DFT results

| Compound | Symmetry | Theory | Remark | Bulk modulus [GPa] |
|---|---|---|---|---|
| Ti5W3 intermetallic | Cmmm, #65 | PBEsol | - | 180 |
| magnesium gold arsenide (Mg2AuAs) | Fm-3m, #225 | MACE-MPA-0 (machine-learned potential) | - | 68 |
| B4P2BiSb | P-4m2, #115 | PBEsol | - | 125 |
| cadmium lead sulfide (CdPb3S4) | Pm-3m, #221 | MACE-MPA-0 (machine-learned potential) | - | 51 |
| gallium arsenide (GaAs2) | Pa-3, #205 | PBEsol | - | 71 |
| yttrium cobalt nickel boride (YCo2NiB) | P4/mmm, #123 | HISS | doubtful: a missing or small moment may come from starting with too little spin, or none | 190 |
| barium calcium silicide (BaCa3Si8) | R32, #155 | PBEsol | - | 64 |
| niobium rhenium sulfide (Nb3ReS8) | R3m, #160 | GFN1-xTB (tight binding) | doubtful: it relaxed to a cell whose proportions differ from the given one's by over 8% | 68 |
| Ir4Sb4TeSe3 | R3, #146 | PET-OMAD-S (machine-learned potential) | - | 135 |
| scandium rhodium phosphide (Sc6RhP2) | P-62m, #189 | HSE06 | - | 96 |
| barium strontium magnesium arsenide (BaSr3Mg2As4) | Cm, #8 | PBEsol | - | 41 |
| TaV2Ru3Co3Pt3 | P-1, #2 | PBEsol | - | 292 |